Simulation summary

* BaSrCuO<sub>2</sub>F<sub>2</sub> [Cmcm]: PBEsol lowest zone-center optical phonon frequency (negative if imaginary) 96.39 cm^-1
* AgNi<sub>2</sub>IO<sub>6</sub> [R3], ε<sub>biax</sub> = -2% in the (0001) plane: PBEsol (remark: not the ground state) mean atomic volume 11.2 Å³ per atom
* BaPbGe<sub>2</sub>O<sub>6</sub> [Fm-3m]: HSE06 computed minimum vertical band gap 1.392 eV
* GeSnC [P-3m1]: optB88-vdW (remark: doubtful: it includes the strain energy of another functional's geometry) ΔE<sub>f</sub> 0.63 eV atom⁻¹
* Ba2LuBiO6 [Fm-3m]: SCAN mean atomic volume 15.5 Å³ per atom
* Pb<sub>2</sub>AgCuS<sub>2</sub>F<sub>2</sub> [P-4m2]: TASK hole effective mass m<sub>h</sub>* harmonically averaged over directions 1.071 m0, median optical transition energy E<sub>med</sub> 6.027 eV
* rh-indium sesquioxide, -4.5% [1-100] uniaxial strain, lateral dimensions fixed: r2SCAN m<sub>e</sub>* 0.21 m0; vs observed: unstrained In2O3 (Ia-3): electron mass = 0.3 m_e (density-of-states)
* La<sub>2</sub>YBiTe<sub>2</sub> [Imm2], +2.4% [001] uniaxial strain, lateral dimensions fixed: TM electronic density of states near the Fermi level (within about 0.2 eV) 0.569 states/eV per atom
* fluorite-type PtSn2 [Fm-3m], +1.5% biaxial strain in the (111) plane: HSE06 computed energy gap 0.00 eV
* Mg<sub>2</sub>SnSiN<sub>4</sub> [I-4]: r2SCAN (remark: without LO-TO splitting) top zone-centre optical mode 787 cm^-1
* WNi<sub>3</sub> [P6<sub>3</sub>/mmc], ε<sub>biax</sub> = +3.6% in the (11-20) plane: WC+SOC electronic density of states near the Fermi level (within about 0.2 eV) 0.860 states/eV per atom
* SnGe<sub>5</sub>Pb<sub>2</sub> [Pmm2], -1.5% uniaxial strain parallel to [001]: PBEsol electronic density of states near the Fermi level (within about 0.2 eV) 0.140 states/eV per atom, E(ε) − E(0) 1.022 meV per atom, uniaxial stress (tension positive) -0.650 GPa
* MnFe<sub>4</sub> [C2/m], ε<sub>biax</sub> = +2.4% in the (001) plane: PBEsol lattice parameter a 11.84 Å, unit-cell parameter b 4.056 Å, cell length c 2.380 Å, ρ 8.187 g cm⁻³, mean distance to the closest neighbouring atom 2.380 Å, shortest Fe–neighbor distance in the first coordination shell 2.380 Å
* Ta<sub>2</sub>FeCu [P4/mmm], constrained to the Hf<sub>2</sub>FeCu lattice: r2SCAN stiffness matrix element C13 121.3 GPa, stiffness matrix element C33 145.4 GPa, stiffness matrix element C44 47.80 GPa, largest single-site spin moment (m<sub>max</sub>) 1.890 Bohr magnetons, VRH Poisson's ratio 0.382, polycrystalline P-wave velocity 3.804 km s⁻¹
* ZnGaNO [Pca2<sub>1</sub>]: r2SCAN lattice parameter a 5.573 Å, unit-cell parameter b 6.425 Å, cell length c 5.216 Å, ρ 5.872 g cm⁻³, mean distance to the closest neighbouring atom 1.937 Å
* HgZn<sub>3</sub>S<sub>4</sub> [P3m1], ε<sub>biax</sub> = -2% in the (0001) plane: CHGNet 0.3.0 (machine-learned potential) E(ε) − E(0) 5.204 meV per atom, average in-plane stress (σ<sub>xx</sub> + σ<sub>yy</sub>)/2 (tensile > 0) -1.928 GPa